formula & symmetry & method & formation energy [eV per atom] \\
\hline
CeGa3 & P63/mmc & r2SCAN & -0.60 \\
Tb2(CN2)3 & R-3c & r2SCAN & -0.92 \\
orthorhombic lanthanum scandate & - & r2SCAN & -3.85 \\
ScInS3 & I41/amd & r2SCAN+rVV10 & -1.46 \\
ZnTiNb2O8 & Cm & r2SCAN & -2.78 \\
LaCdAsO & P4/nmm, #129 & r2SCAN+rVV10 & -2.04 \\
CrMnSb2 & P-3m1, #164 & r2SCAN & -0.19 \\
Pr2NiGa12 & P4/nbm & r2SCAN & -0.45 \\
SmBi3O6 & Ia-3 & r2SCAN & -1.82 \\
Sr16Al24O48Se3S & F-43m & r2SCAN & -3.24 \\
Mn3Pd4 & I4/mmm, #139 & r2SCAN & -0.50 \\
Hf2B3 & R-3m, #166 & r2SCAN+rVV10 & -0.98 \\
La2Mg5Zn12 & R-3m, #166 & r2SCAN+rVV10 & -0.22 \\
Cr2UO6 & P-31m & r2SCAN+U & -2.73 \\
Sc2NiSi & P2_1/m, #11 & r2SCAN+rVV10 & -0.71 \\
lithium metagermanate & Cmc2_1, #36 & r2SCAN & -2.12 \\